formula  case  theory  remark  Arrhenius activation energy of desorption of the gaseous product (250 °C) [eV]  log10 of the prefactor of desorption of the gaseous product in s⁻¹ (250 °C)  log10 of the rate constant of desorption of the gaseous product in s⁻¹ (250 °C)
amorphous HfO2 with 6.7 OH/nm²  reaction O-H* + Mo(NtBu)2(NMe2)2 → O-Mo(NtBu)2(NMe2)* + HNMe2 (Mo(NtBu)2(NMe2)2 = bis(tert-butylimido)bis(dimethylamido)molybdenum), A = 2.39 nm², P = 10 Pa  transition-state theory on r2SCAN+rVV10  not checked against measurements; one patch of a glass that a learned potential made  0.83  20.0  12.0